formula, symmetry, system, functional, remark, mean Fermi velocity vF [×10⁵ m/s]
SrZn2Ge2, I4/mmm, r2SCAN structure, r²SCAN, -, 8.21
LaNi9Si2, I41/amd, r2SCAN structure, LAK, -, 2.95
W, Im-3m, r2SCAN structure, r²SCAN, -, 10.2
C15 TaV2, Fd-3m, r2SCAN structure, GGA-PBEsol, -, 2.14
LaRhIn5, P4/mmm, r2SCAN structure, r2SCAN with spin–orbit coupling, -, 8.31
Ni13Lu4C4, "Cmmm, no. 65", "crystal structure from r2SCAN, cell edges c, a, b in order of increasing length", LAK, -, 2.42
Al2Ru, "I4/mmm, no. 139", structure optimized with r2SCAN, GGA-PBEsol, "its Fermi surface is small, so slight doping could change this greatly; it has a gap, or nearly one, in some functional, so may be no metal", 3.25
ReAl6, "Cmcm, no. 63", "r2SCAN cell and atomic positions, with c > a > b", r²SCAN, -, 6.06